Crystal, Space group, System, Functional, Remark, Result
CoCuSn4, R-3m, -, SOGGA, doubtful: it includes the strain energy of another functional's geometry, E_form -0.12 eV atom⁻¹
Pt2Al3, P-3m1, "Y substituting for Pt, 1 in 12", HSEsol, -, electronic DOS in a window of about ±0.4 eV centered on the Fermi energy 0.143 states/eV per atom
MoAl5, "P6322, No. 182", "Mn_Al (site 1 of 3), substitution level 1/30", PBEsol, -, unit cell dimension a 4.882 angstrom; c-axis length 8.771 angstrom; average distance from the dopant site to its 12 nearest neighbors 2.766 angstrom; relative variation of the volume per atom -0.431 %
antiperovskite La3PbC, -, "V_Pb⁰, supercell of 40 atoms", HSE03, -, electronic DOS in a window of about ±0.4 eV centered on the Fermi energy 0.578 states/eV per atom